Computed values

## monoclinic HfO2 [P21/c], W on Hf's site next to interstitial O, charge -1, spin 1/2, about C1 symmetry, nucleus: W with 8 O at 1.96 to 2.33 Å, part of the defect and with the most spin
r2SCAN on HSE06 geometries results
remark: transition-metal guests' couplings missed their lab check; the orbital term is left out, and may be large; the isotropic part lacks core polarization; in a test radical the isotropic part was over 25% off the all-electron value
b(¹⁸³W) (hyperfine tensor with A∥ = a + 2b): 27.9 MHz

## hafnium zirconate (HfZrO4) [Pc, monoclinic], complex formed by a substitutional W impurity at the Hf site and H at an interstitial site (W(Hf)–H(i)), polar orthorhombic phase, Hf and Zr in alternate (001) planes, charge 0, spin 1/2, about C1 symmetry, nucleus: W with 1 H at 1.65 Å and 7 O at 2.05 to 2.22 Å, part of the defect and with the most spin
HSE06 hybrid DFT results
remark: transition-metal guests' couplings missed their lab check; the orbital term is left out, and may be large; the isotropic part lacks core polarization; in a test radical the isotropic part was over 25% off the all-electron value
b(¹⁸³W) (hyperfine tensor with A∥ = a + 2b): -34.6 MHz